With mBJ, we obtain for InTiF$_4$ in P-43m a largest local magnetic moment (spin contribution) of 0.902 μB.

With HSE06@PBE, we obtain for the (110) surface of chalcopyrite AgInS$_2$ in I-42d (6.3 Å film) a calculated band gap of 2.46 eV. Measurements on bulk AgInS2 (chalcopyrite, I-42d) find a band gap of 1.9 eV (direct, at unspecified low temperature, electroreflectance).

With r2SCAN, we obtain for a neutral lithium-on-mercury antisite defect (LiHg) in Li$_4$Na$_2$HgPb in P4/mmm (32-atom cell) a density of states within about 0.4 eV of the Fermi energy of 0.364 states/eV per atom.

Calculations on PbSnSSe in Cm with r2SCAN+rVV10 yield a volume of 26.5 A^3/atom.

With PBE, we obtain for the (11-20) surface of CaFCl in P6$_3$/mmc (3.9 Å film) a conduction band minimum below the vacuum level of 2.64 eV.

Calculations on HfZr$_2$N$_3$ in P-3m1 with PET-OMat-S (machine-learned potential) (remark: without LO-TO splitting) yield a top zone-centre optical mode of 508 1/cm.

Calculations on Ge$_9$Sn$_2$Si in Cm with HSE06 (remark: doubtful: it includes the strain energy of another functional's geometry) yield a formation energy referenced to the Cm phases of Ge$_3$Si and Ge$_3$Sn of 7.047 meV/atom.

With PBEsol, we obtain for the (11-20) surface of InGaSb2 in P3m1 (6.7 Å film) an ionization potential of 4.93 eV.

With r2SCAN+rVV10, we obtain for the (110) surface of periclase (MgO) (11.9 Å film) a surface energy γ of 2.67 J/m^2. Experiment gives MgO (Fm-3m) a mean surface energy of 1 J/m² (298 K, in vacuum).

With PBE, we obtain for GaAlSb$_2$ in Cm a density of states within about 0.2 eV of the Fermi energy of 0.418 states/eV per atom.

With PBEsol, we obtain for the (010) surface of Li$_2$PdO$_2$ in Immm (3.8 Å film) (remark: doubtful: it includes the strain energy of another functional's geometry) a surface energy γ of 0.66 J/m^2.

Calculations on a 2D slab of BiSbTe$_3$ with HSE03 yield an ionization potential of 5.53 eV.

Calculations on As substituting for O in Fe2OSe in Cmmm (1 in 8) with PBEsol yield an a-axis length of 5.723 angstrom, a b lattice parameter of 5.365 angstrom, a c-axis length of 3.535 angstrom, an average distance from the dopant site to its 4 nearest neighbors of 2.216 angstrom and a relative variation of the volume per atom of 2.951 %.

With PBEsol, we obtain for hafnium replacing sodium (HfNa) in NaAlGe in P4/nmm (25% Hf) an a-axis length of 4.146 angstrom, a c-axis length of 6.898 angstrom, an average distance from the dopant site to its 13 nearest neighbors of 3.189 angstrom and a relative variation of the volume per atom of -6.654 %.

Calculations on RbAuS in Cmcm with PW91 (remark: doubtful: it includes the strain energy of another functional's geometry) yield a formation energy per atom of -0.78 eV per atom.

Calculations on Al substituting for Sn in HfZrGeSnO8 in I-4 (1 in 4) with r2SCAN+rVV10 yield a net spin magnetic moment per cell of 1 μB and a largest local magnetic moment (spin contribution) of 0.108 μB.